{"compound": "Fe1 Ni1 Te1", "space_group": "P-3m1", "method": "rev-vdW-DF2", "mean density of states in a window of roughly ±0.2 eV centred on E_F [states/eV per atom]": 0.714, "spin polarization near the Fermi level [%]": -9.40, "maximum local spin moment [μB]": 2.381, "magnetocrystalline anisotropy K per atom (K > 0 for an easy axis) [meV atom⁻¹]": 0.002, "K_MCA (> 0 for an easy axis) [MJ/m³]": 0.017, "orbital moment m_orb of the most strongly magnetic element [μB]": 0.048}
{"compound": "Cd1 Mo1 Ti2", "space_group": "P4/mmm", "method": "vdW-DF-C09", "mean density of states in a window of roughly ±0.2 eV centred on E_F [states/eV per atom]": 0.911, "mean Fermi speed [10⁵ m/s]": 3.068}
{"compound": "S3 Se2 Te1 Ti3", "space_group": "P3m1", "method": "r²SCAN+D3(BJ)", "mean density of states in a window of roughly ±0.2 eV centred on E_F [states/eV per atom]": 0.518}
{"compound": "Ge2 La1 Pt2", "space_group": "P4/nmm", "method": "DFT (PBEsol)", "mean density of states in a window of roughly ±0.2 eV centred on E_F [states/eV per atom]": 0.557}
{"compound": "Co3 Ir1 Mo4", "space_group": "Pmm2", "system": "at 6 GPa", "method": "r2SCAN meta-GGA", "mean density of states in a window of roughly ±0.2 eV centred on E_F [states/eV per atom]": 0.875}
{"compound": "YAu2GaAl", "space_group": "P4/nmm", "method": "r2SCAN meta-GGA", "mean density of states in a window of roughly ±0.2 eV centred on E_F [states/eV per atom]": 0.436}
{"compound": "Cu2 In1 Ni2 Pd1", "space_group": "P3m1", "method": "r²SCAN-L", "mean density of states in a window of roughly ±0.2 eV centred on E_F [states/eV per atom]": 0.594}
{"compound": "Mn3 Si1", "space_group": "Pm-3m", "method": "r2SCAN meta-GGA", "mean density of states in a window of roughly ±0.2 eV centred on E_F [states/eV per atom]": 0.761, "mean Fermi speed [10⁵ m/s]": 1.998, "spin polarization near the Fermi level [%]": -11.38, "G_H [GPa]": 95.40, "Young's modulus (Voigt–Reuss–Hill average) [GPa]": 190.4, "elastic modulus C11 [GPa]": 141.3}
{"compound": "Co1 Ir1 Rh1 V1", "space_group": "Pmmm", "method": "DFT (PBEsol)", "mean density of states in a window of roughly ±0.2 eV centred on E_F [states/eV per atom]": 0.620, "mean Fermi speed [10⁵ m/s]": 4.137}
{"compound": "Pb4HgTe5", "space_group": "I4/mmm", "system": "-2% biaxial strain in the (001) plane", "method": "DFT (PBEsol)", "mean density of states in a window of roughly ±0.2 eV centred on E_F [states/eV per atom]": 0.315, "energy relative to the unstrained structure [meV atom⁻¹]": 9.681, "mean biaxial stress (tension positive) [GPa]": -2.234}
{"compound": "Al1 Cu3 Ni1", "space_group": "I4mm", "method": "WC", "mean density of states in a window of roughly ±0.2 eV centred on E_F [states/eV per atom]": 0.441}
{"compound": "Pd2 Te3", "space_group": "R-3m", "method": "optB88-vdW", "mean density of states in a window of roughly ±0.2 eV centred on E_F [states/eV per atom]": 0.574}
{"compound": "Ta2VFe3", "space_group": "R-3m", "method": "DFT-LDA", "mean density of states in a window of roughly ±0.2 eV centred on E_F [states/eV per atom]": 1.383, "maximum local spin moment [μB]": 0.000}
{"compound": "B1 Mg2 Pt4", "space_group": "Cmmm", "system": "-3% biaxial strain in the (001) plane, other dimensions held", "method": "HSE03", "remark": "doubtful: differences from other cells or methods may come from unequal k-meshes, smearings or other settings", "mean density of states in a window of roughly ±0.2 eV centred on E_F [states/eV per atom]": 0.225}
{"compound": "Al2 Co2 Cu1", "space_group": "R3m", "method": "DFT (PBEsol)", "mean density of states in a window of roughly ±0.2 eV centred on E_F [states/eV per atom]": 0.840, "spin polarization near the Fermi level [%]": -32.24, "maximum local spin moment [μB]": 1.053}
{"compound": "Al2 C2 N3 V3", "space_group": "R3m", "system": "-1% biaxial strain in the (10-10) plane", "method": "r2SCAN meta-GGA", "mean density of states in a window of roughly ±0.2 eV centred on E_F [states/eV per atom]": 0.369, "energy relative to the unstrained structure [meV atom⁻¹]": 3.721, "mean biaxial stress (tension positive) [GPa]": -6.781}